Simulation summary

When the reaction Ir(hfac)* + O* → Ir(CF3C(O)CC(CF3)O)* + OH* on Ir(100) (hfac: hexafluoroacetylacetonate) is calculated with harmonic transition-state theory on optB88-vdW//rev-vdW-DF2 (remark: the same calculation in rev-vdW-DF2 missed its lab check on barriers), the log10 of the site-normalized forward rate constant in s⁻¹ at unit coverages, 200 °C is 3.3, the log10 of the site-normalized forward rate constant in s⁻¹ at unit coverages, 300 °C is 5.1, the log10 of the site-normalized forward rate constant in s⁻¹ at unit coverages, 400 °C is 6.3 and the base-10 logarithm of the per-site reverse rate constant in s⁻¹ at 300 °C and unit coverages is 1.4.

When the reaction Rh(CH2CHCH2)(CO)2* → Rh(CH2CHCH)(CO)2* + H* on Si-terminated MnP-type RhSi(011) (axes b < a < c) precovered with 7.6 I per nm² (in-plane cell area 1.58 nm²) is calculated with harmonic transition-state theory on rev-vdW-DF2 (remark: this method missed its lab check on clean surfaces' barriers; an adsorbed state may be short-lived; the layer rearranges into a higher form than its reference, and a lower one may exist; only an estimate, as no saddle converged; may be too fast, as any rise to the separated fragments isn't counted), the log₁₀ of the forward rate constant kf (s⁻¹) at 200 °C is -17.4, the log₁₀ of the forward rate constant kf (s⁻¹) at 300 °C is -12.7 and the log₁₀ of the forward rate constant kf (s⁻¹) at 400 °C is -9.4.

When the reaction Mo(CH2CHCH2)Cp(CO)2* → MoCp(CO)2* + CH2CHCH2* on Mo(321) is calculated with harmonic transition-state theory on optB88-vdW//rev-vdW-DF2 (remark: the same calculation in rev-vdW-DF2 missed its lab check on barriers; an adsorbate's ring lies on the surface, and has nearly left its metal; DFT didn't follow the whole path), the log₁₀ of the forward rate constant kf (s⁻¹) at 200 °C is 7.2, the log₁₀ of the forward rate constant kf (s⁻¹) at 300 °C is 8.2 and the log₁₀ of the forward rate constant kf (s⁻¹) at 400 °C is 8.9.

When the dissociation of adsorbed CH2CH into adsorbed CH2 and CH on the Al-terminated Ni2Al3(10-11) surface is calculated with harmonic transition-state theory on rev-vdW-DF2 (remark: this method missed its lab check on barriers), the log₁₀ of the forward rate constant kf (s⁻¹) at 200 °C is 2.1, the log₁₀ of the forward rate constant kf (s⁻¹) at 300 °C is 4.2, the log₁₀ of the forward rate constant kf (s⁻¹) at 400 °C is 5.7 and the base-10 logarithm of the per-site reverse rate constant in s⁻¹ at 300 °C and unit coverages is -6.7.

We ran harmonic transition-state theory on optB88-vdW//rev-vdW-DF2 on the reaction Ni(CH2CHCH2)(Cp)* → Ni(cyclo[CCHCHCHCH])(CH2CHCH2)* + H* on Al/Ni-terminated NiAl(110) precovered with 5.3 CH3 per nm² (in-plane cell area 0.94 nm²) (remark: the same calculation in rev-vdW-DF2 missed its lab check on clean surfaces' barriers; may be too fast, as any rise to the separated fragments isn't counted) and found that its log₁₀ of the forward rate constant kf (s⁻¹) at 200 °C is 2.3, its log₁₀ of the forward rate constant kf (s⁻¹) at 300 °C is 4.1, its log₁₀ of the forward rate constant kf (s⁻¹) at 400 °C is 5.3 and its log10(reaction probability per collision from the gas) at 300 °C, site blocking by the layer ignored is -5.7.

We ran harmonic transition-state theory on RPBE//rev-vdW-DF2 on the reaction Si3H8* → SiH3SiH2* + SiH3* on Si-terminated PtSi(011) (axes b < a < c) precovered with 6.3 Cl per nm² (in-plane cell area 1.58 nm²) (remark: the reactant is unbound in this method, so this means little) and found that its log₁₀ of the forward rate constant kf (s⁻¹) at 200 °C is -18.6, its log₁₀ of the forward rate constant kf (s⁻¹) at 300 °C is -13.4 and its log₁₀ of the forward rate constant kf (s⁻¹) at 400 °C is -9.7.

When the surface reaction MoOCl4* + SiI3* → MoOCl3* + SiClI3* on the mixed Mo/Si-terminated (110) surface of tetragonal MoSi2 is calculated with harmonic transition-state theory on r2SCAN+rVV10//rev-vdW-DF2 (remark: the same calculation in rev-vdW-DF2 missed its lab check on barriers; close to its periodic image, so may depend on the cell's size), the log10 of the site-normalized forward rate constant in s⁻¹ at unit coverages, 200 °C is 1.5, the log10 of the site-normalized forward rate constant in s⁻¹ at unit coverages, 300 °C is 3.3, the log10 of the site-normalized forward rate constant in s⁻¹ at unit coverages, 400 °C is 4.5 and the base-10 logarithm of the per-site reverse rate constant in s⁻¹ at 300 °C and unit coverages is 1.3.

When the dissociation of Ta(CH3)3Cl2* into Ta(CH3)2Cl2* and CH3* on the Si-terminated TaSi2(10-12) slab precovered by N(CH3)2 at 3.9 per nm² (in-plane cell area 1.53 nm²) is calculated with harmonic transition-state theory on optB88-vdW//rev-vdW-DF2 (remark: the same calculation in rev-vdW-DF2 missed its lab check on clean surfaces' barriers; the layer rearranges into a higher form than its reference, and a lower one may exist; getting through the layer probably has a higher barrier; may be too fast, as any rise to the separated fragments isn't counted), the log₁₀ of the forward rate constant kf (s⁻¹) at 200 °C is -18.7, the log₁₀ of the forward rate constant kf (s⁻¹) at 300 °C is -14.0, the log₁₀ of the forward rate constant kf (s⁻¹) at 400 °C is -10.8 and the log10(reaction probability per collision from the gas) at 300 °C, site blocking by the layer ignored is -25.8.